Calculated properties

Within r²SCAN+U, MnFe2GeO6 [R-3] is found to have a ΔEf of -1.8 eV/atom.